Crystal & Case & Functional & Remark & Atomic layer deposition window, upper temperature (scanned 50–400 °C) [°C] \\
\hline
thermal ALD of Rh on Rh(111) using sequential exposures to Rh(acac)(CO)2, O2 and H2 & doses: 10 Pa for 2 s then 100 Pa for 10 s then 100 Pa for 10 s, with 5 s purges, acac: acetylacetonate & a mean-field microkinetic model on optB88-vdW//rev-vdW-DF2 (worse than guessing on published processes) & this model missed its lab check; the model has no sink for the precursor's carbon, so any that stays limits growth; no sign that the precursor is stable & 225 \\